DFT results

Si3N4 on the polar planes of GaN, N atom (bonded to 3 Si at 1.70 to 1.85 Å; 1.9 Å from the defect's centre; 3.6 Å into the amorphous Si3N4 from the interface at the N face (000-1) of GaN) at a Si dangling bond (backed by three N) (charge -1; 5.2 Å into the amorphous Si3N4 from the interface at the N face (000-1) of GaN) in a stack | HSE (remark: one small model of the interface) | IAO partial charge on N in the ground state: -1.12 e